Computed values

When Mg3CuZn2 intermetallic in #123 is calculated with PBEsol (remark: without LO-TO splitting), the highest-frequency Γ mode without LO–TO splitting is 256 cm-1.
We ran r2SCAN on CuAu2AsSe4 in #121 and found that its calculated band gap is 0.00 eV.
When calcium magnesium germanide (CaMgGe) in #129 is calculated with HSEsol, the calculated smallest direct gap is 0.520 eV and the harmonic average of the effective mass of holes over crystal directions is 0.254 m0.
We ran HSE06 on MgNi2Al intermetallic in #123 (using the MgPt2Al cell parameters) and found that its density of states within about 0.2 eV of the Fermi energy is 0.425 states/eV per atom and its mean Fermi velocity ⟨v_F⟩ is 5.534 10⁵ m/s.
We ran PBEsol on Fe2CoIr6 intermetallic in #162 and found that its magnetic moment per atom is 0.71 μB per atom.
When In3SeS in P2/m is calculated with N12, the formation enthalpy is -0.25 eV atom⁻¹.
When SrCuTeF in #129 ([100] axis strained by +2.4%, remaining dimensions unchanged) is calculated with PBEsol (remark: doubtful), the total (electronic + ionic) dielectric constant is 14.6.
When Al6P3AsSb2 in #156 (-0.5% [0001] uniaxial strain) is calculated with PBEsol, the volume is 23.5 Å³ per atom.
We ran rVV10 on CaAgSeCl in #166 ((0001) plane strained biaxially by +3%) and found that its volume is 24.8 Å³ per atom.
We ran LDA on Hg2Zn2Se3Te in P-4m2 and found that its formation enthalpy is -0.37 eV atom⁻¹.
We ran PET-OMat-S (machine-learned potential) on TiNbCoAl5 intermetallic in #123 and found that its volume is 15.3 Å³ per atom.
We ran HSE06 on Hf2Ti2P in P-3m1 and found that its formation enthalpy is -0.36 eV atom⁻¹.
We ran HSE06 on ScPd2In2 in P-3m1 and found that its formation enthalpy is -0.86 eV atom⁻¹.
We ran PBEsol on YAgGa intermetallic in #187 and found that its bulk elastic modulus is 85 GPa.
When yttrium titanium niobium germanide (Y2TiNbGe2) in #115 is calculated with BEEF-vdW, the magnetic moment per atom is 0.00 μB per atom.
When PdNi2Al intermetallic in #123 (at 7.5 GPa) is calculated with HSE06, the magnetic moment per atom is 0.32 μB per atom.